DFT results

HgPF6Br, sheet by WC (remark: doubtful) => electron affinity (EA) 6.7 eV
Ga2NP, (110) film, about 9 Å thick (on the ordered crystal's own axes), with Sb for the outermost P by HSE => electron affinity (EA) 3.5 eV
ScIn2N3 (space group Immm), (010) surface, 9.3 Å film by HSE => electron affinity (EA) 2.9 eV
Zn3S2Te (space group No. 44), (010) facet, 11.9 Å film by MS1 => electron affinity (EA) 3.5 eV
SnHgNa2Se4 (space group No. 82), (100) facet, 16.8 Å film by DFT-LDA => electron affinity (EA) 4.6 eV
ordered Ba0.2Sr0.8O (space group No. 12), (010) facet, 3.7 Å film by HISS => electron affinity (EA) 0.9 eV
ordered Sn0.5Ge0.5Bi2Te4, sheet by GGA-PBEsol => electron affinity (EA) 4.3 eV
zinc(II) oxide (space group No. 62), (001) facet, 10.4 Å film by HSEsol => electron affinity (EA) 3.6 eV [observed: ZnO (wurtzite, P63mc): electron affinity 4.35 eV]
Cd3SSeTe (space group Cc), (010) surface, 11.3 Å film by DFT-LDA => electron affinity (EA) 4.6 eV
PtHgCl6 (space group No. 12), sheet, 3 layers by r2SCAN+D3(BJ) => electron affinity (EA) 5.5 eV
Ba2PdO3 (space group Immm), (001) surface, 13.2 Å film by GGA-PBEsol => electron affinity (EA) 2.3 eV
PbMgS2 (space group No. 166), (11-20) facet, 3.9 Å film by N12 => electron affinity (EA) 2.3 eV